| Compound | Case | Functional | Remark | Result |
|---|---|---|---|---|
| Si0.5Ge0.5(100)-(2×1), with one Cl on each dimer atom | etch step (*Ge)(*Si)(*SiCl)GeCl + HCl(g) → (*Si)(*SiCl)GeCl2 + *GeH (HCl breaking the Ge-Ge back bond), at the Ge that starts bonded to Cl at 2.16, Si at 2.40, Si at 2.47 and Ge at 2.44 Å, whose 2.44 Å bond breaks, 1.22 nm² cell | HSE06-D3(BJ)//r²SCAN+rVV10 | its k-points omit Γ, so the gap may be too wide; one random arrangement of the alloy | computed band gap of the thin slab before the reaction step, including surface states 1.89 eV; HOMO level of the slab before the etch step (E_vac = 0) -6.61 eV; lowest unoccupied orbital energy of the initial slab on the absolute vacuum scale -4.72 eV; computed E_gap (thin slab, incl. surface states, TS) 1.48 eV; computed energy gap E_g of the thin slab with its surface states after reaction, before product desorption 1.97 eV |
| a-Si3N4 (4.3 F nm⁻², 4.3 NH nm⁻²) | etch step (*N)SiF3 + H(g) → *NH + SiF3(g) (H• breaking the last Si-N back bond, from the N side; once the site has reacted with 2 HF), at a site with one Si that starts bonded to F at 1.57, F at 1.58, F at 1.58 and N at 1.67 Å, whose 1.67 Å bond breaks, 1.16 nm² cell | HSE06-D3(BJ)//r²SCAN+rVV10 | its edge-sharing tetrahedra may be unusually reactive; one patch of a glass that a learned potential made; one site of one small amorphous model; the surface is metastable, as it has a lower form | computed band gap E_g of the thin slab after reaction (surface states included, any gas-phase product removed) 5.07 eV; E_HOMO − E_vac of the slab (after the step, any gaseous product desorbed) -6.40 eV; E_LUMO − E_vac of the slab (after the step, any gaseous product desorbed) -1.33 eV |
| hydrogen-passivated Ge(100)-2×1 surface with one hydrogen atom on each dimer atom | etch step (*Ge)GeF3 + HF(g) + H2O(g) → *GeH + GeF4(g) + H2O(g) (HF breaking the last Ge-Ge back bond, with H2O as the proton's relay; once the site has reacted with 2 HF), lateral cell size: 1.28 nm² | HSE06-D3(BJ)//r²SCAN+rVV10 | its k-points omit Γ, so the gap may be too wide; may include the relief of strain in an etched pit | computed band gap E_g of the thin slab after reaction (surface states included, any gas-phase product removed) 1.88 eV; E_HOMO − E_vac of the slab (after the step, any gaseous product desorbed) -5.14 eV; E_LUMO − E_vac of the slab (after the step, any gaseous product desorbed) -3.26 eV |
| amorphous SiO2 surface with a coverage of 4.1 OH/nm² | etch step (*O)2Si(OH)2 + H3PO4(g) → (*O)Si(OH)2(OPO(OH)2) + *OH (H3PO4 breaking the Si-O back bond; once the site has reacted with 1 H2O), four-coordinate Si site, Si-O = 1.61/1.63/1.63/1.63 Å in the initial state, 1.63 Å bond dissociates, 1.45 nm² periodic cell | HSE06-D3(BJ)//r²SCAN+rVV10 | one patch of a glass that a learned potential made; one site of one small amorphous model; the surface is metastable, as it has a lower form | computed band gap of the thin slab before the reaction step, including surface states 7.39 eV; HOMO level of the slab before the etch step (E_vac = 0) -9.03 eV; lowest unoccupied orbital energy of the initial slab on the absolute vacuum scale -1.64 eV; computed E_gap (thin slab, incl. surface states, TS) 6.73 eV; computed energy gap E_g of the thin slab with its surface states after reaction, before product desorption 7.33 eV |